First-principles data

HSE06 gives the (010) surface of Ag2ClBr (Fmm2) (11.8 Å film) a computed E$_{g}$ of 3.14 eV.

HSE06 gives a (001)-cut slab of CoNi$_{2}$Al$_{2}$ (about 7 Å thick (on the ordered crystal's own axes)) a computed E$_{g}$ of 0.00 eV.